DFT results

RPA@r2SCAN predicts that CaSnSe2 (P4/mmm) has an energy of mixing from SnSe and CaSe in the Fm-3m structure of 4.246 meV/atom.